Calculated properties

| Crystal | Space group | Theory | Volume [Å³/atom] |
|---|---|---|---|
| monoclinic Hg2P2Se6 | C2/c, No. 15 | r2SCAN+U+rVV10 | 27.8 |